Simulation summary

Ga2Ca3S6 (space group R-3m, No. 166)
functional: r2SCAN+rVV10
formation energy per atom: -1.67 eV per atom

GaTi63 (space group Fmm2, No. 42)
functional: r2SCAN
formation energy per atom: 0.00 eV per atom